Computed values

Formula  Symmetry  System  Functional  Remark  Result
silicon nitride  -  N recoil, β-Si₃N₄, site on a C_3 axis, CN = 3 (Si), 182-atom cell, T = 0 K, E_PKA = 46.9 eV, initial velocity ≈3° off [101̄0], 6° from a PKA→neighbor bond, impact parameter b = 0.2 Å to Si at 1.7 Å along the path, one MD run  r2SCAN molecular dynamics  -  potential energy relative to the perfect crystal at 2.66 fs 18.18 eV; potential energy relative to the perfect crystal at 3.6 fs 31.52 eV; potential energy relative to the perfect crystal at 5.36 fs 18.58 eV; potential energy relative to the perfect crystal at 8.2 fs 6.02 eV; potential energy relative to the perfect crystal at 12.1 fs 10.65 eV; potential energy relative to the perfect crystal at 17.09 fs 12.98 eV
polar orthorhombic (Pca21) ZrO2 with La on 6.25% of the cation sites and compensating vacancies on 1.56% of the O sites  -  clamped to the polar phase's (111) plane at -3% biaxial strain, in its own lowest orientation, one quasi-random Zr30La2O63 cell  r2SCAN  not checked against measurements  energy above the polar Pca2_1 film -1.5 meV per formula unit
anatase TiO₂ (I41/amd) with a 3.12% H fraction on the O sublattice (1.8×10²¹ cm⁻³)  -  periodically repeated neutral dopants, lattice constants fixed at the undoped r2SCAN values, no SOC  r2SCAN  the same calculation in HSE06 missed its lab check  calculated shift in bandgap energy from the undoped to the doped crystal (host-like band edges) 0.168 eV
wurtzite GaN  P63mc  Fe on Ga's site next to interstitial Li, charge 0, spin 2, about Cs symmetry, nucleus: Ga with 4 N at 1.91 to 1.96 Å, 3.15 Å from the atom with the most spin, mean of 2 alike  HSE06  the isotropic part lacks core polarization  ⁶⁹Ga principal hyperfine coupling constant (smallest in magnitude) 8.99 MHz; gallium-69 hyperfine parameter along the principal axis of second-strongest coupling 9.77 MHz; principal value of A(⁶⁹Ga) with the greatest magnitude 12.2 MHz
Cu(100) (clean surface)  -  ordered monolayer of the alcohol C4H10O (R-OH → RO* + ½ H2, R = butyl), 3.94 × 10¹⁴ molecules/cm², 1 per cell  rev-vdW-DF2  this kind of calculation missed its lab check  monolayer thickness (top atom of the uncoated surface to top atom of the molecules, excluding H) 4.9 Å
w-aluminum nitride  -  O at the N position complexed with Ca at the Al position, charge +1, spin 1/2, about C1 symmetry, nucleus: O with 3 Al at 1.87 to 1.89 Å and 1 Ca at 2.20 Å, part of the defect, 3.75 Å from the atom with the most spin  r2SCAN on HSE06 geometries  -  nuclear quadrupole coupling constant of ¹⁷O 3.13 MHz; net spin within the atom's Voronoi cell 0.000 electrons
amorphous In-Ga-Zn oxide (In:Ga:Zn = 3:1:1)  -  O atom (bonded to 3 In; to 4 In without the defect; 3.92 Å from the defect) at an O vacancy with one H 2.7 Å away (charge -1; as H on metal; the missing O was bonded to 2 In and 1 Ga; the metals nearest to the vacant site are In at 1.5 Å, Ga at 1.7 Å, In at 2.9 Å, Zn at 3.2 Å and In at 3.3 Å)  r2SCAN  such values missed their lab check; a learned potential made the glass; metals trap two of the electrons, and in HSE06 such forms are almost never as stable as charge +1; includes a lasting rearrangement of the glass  oxygen-17 quadrupolar coupling C_Q 3.64 MHz; quadrupolar asymmetry 0.27
substoichiometric antipolar Pbca ZrO₂ missing 3.12% of its oxygen atoms, with the vacancies uncompensated  -  Zr₃₂O₆₂ supercell in its lowest-energy orientation, clamped to the -2% biaxially strained (001) plane of the polar phase  LDA  not checked against measurements  energy above the polar Pca2_1 film -41.8 meV per formula unit
bixbyite indium(III) oxide  -  Si at the In position complexed with Mg at the In position, charge +1, spin 1/2, on the In site with 6 O at a mean 2.18 Å and the In site with 6 O at a mean 2.19 Å, about C1 symmetry, nucleus: In with 6 O at 2.13 to 2.34 Å, 2.13 Å from the atom with the most spin  r2SCAN on HSE06 geometries  a lower, rearranged state exists; the isotropic part lacks core polarization  A_iso(¹¹⁵In) -125 MHz; ¹¹⁵In dipolar hyperfine coupling T (A∥ = A_iso + 2T) -2.93 MHz
hydroxylated m-HfO₂(001) surface with 7.6 nm⁻² of bridging OH  -  reaction O-AlMeCl* + H2O → O-AlCl(OH)* + CH4 (co-reactant's ligand exchange; following O-H* + AlMe2Cl → O-AlMeCl* + CH4; the grafted Al is bonded to two O and one OH of the surface), cell area 1.06 nm²  HSE06-D3(BJ)//r2SCAN+rVV10  not checked against measurements  initial-state adsorption energy ΔE_ads (negative if energetically favourable) -1.02 eV; net energy change from isolated reactants to isolated products -1.47 eV; final-state energy with the by-product desorbed, referenced to the isolated reactants (best site found) -1.88 eV; energy of the adsorbed products relative to the separated reactants, prior to desorption -1.75 eV; volatile by-product desorption energy 0.28 eV
gas-phase dissociative ionization e⁻ + P(SiMe3)Cl2 → P(SiMe3)Cl + Cl⁺ + 2 e⁻  -  -  ωB97M-V//ωB97X-D3(BJ)  not checked against measurements  0 K thermochemical threshold energy 16.44 eV
shorted capacitor of polar (Pca21) Hf0.5Zr0.5O2 (001) on Ti-ended TiN(111) and under Pd(111)  -  8 cation planes thick, ordered alloy, rock-salt TiN and fcc Pd strained to fit the film, abrupt single-domain model, polarization counted from cubic fluorite, at the bottom electrode  spin-polarized r2SCAN+rVV10 on geometries relaxed without spin  the same calculation in r2SCAN+rVV10 missed its lab check; the top electrode is strained by up to 5.4%; includes any change in the interface's bonding  change in electron Schottky barrier height on polarization reversal (P away from minus toward the electrode) 0.82 eV
pristine TiN(100)  -  F atom (bonded to Si, and to Ti of the surface; one of 2 alike) of intact adsorbed SiF2, adsorbed at a surface density of 0.86 × 10¹⁴ per cm²  r2SCAN ΔSCF on r2SCAN+rVV10 geometries  not checked against measurements  F 1s BE shift (after adding the work function of the surface without adsorbates, reference: F attached to Si in SiF₂ vapor) -4.28 eV; F 1s BE shift, initial-state part (adsorbate-free surface WF added, reference: F bonded to Si in gas-phase SiF₂) -1.22 eV; F 1s BE shift due to final-state effects, referenced to F bound to Si in SiF₂ vapor (WF of the adsorbate-free surface added to the BE) -3.06 eV
a-In–Ga–Zn–O with cation ratio In:Ga:Zn = 4:2:3  -  O atom (neighbours Ga at 1.80 Å (which has 4 O), Zn at 2.02 Å (5 O), In at 2.05 Å (5 O)), sample 5, generated by quenching, no defect introduced, smeared by 1 eV, energy axis anchored to the peak position measured for ZnO  r2SCAN with half a core hole  such values missed their lab check; a learned potential made the glass  leading-edge position of the O K-edge XAS at σ_abs = 0.25 Mb 531.37 eV; centroid energy of the O K-edge absorption spectrum between 528 and 548 eV 539.25 eV; O K-edge XANES peak energy (peak 1 of 5) 532.8 eV; O K-edge absorption peak energy (2nd of 5 peaks) 535.9 eV; energy position of peak 3 of 5 in the O K-edge absorption spectrum 537.7 eV; O K-edge XANES peak energy (peak 4 of 5) 540.7 eV
corundum (aluminum oxide)  -  Hf at the Al position complexed with Hf at the Al position, charge -2, atom: O with 2 Al at 1.72 to 1.84 Å and 2 Hf at 2.02 Å, 2.0 Å from the defect  PBEsol ΔSCF on r2SCAN geometries  such values missed their lab check  O 1s binding energy shift with respect to the pristine bulk -1.42 eV
otherwise clean GaAs(001)-c(4×4)α  -  reaction C2H5* + H* → C2H6(g) (recombinative desorption) at the two atoms of one dimer (Ga-C2H5 and As-H), the dimer is the middle one of its block, 1.28 nm² cell  RPBE//r2SCAN+rVV10  not checked against measurements; the surface rearranged as it relaxed  reaction energy with products at infinite separation -0.76 eV; energy change of reaction up to the adsorbed products -0.61 eV; energy of desorption of the gaseous product -0.15 eV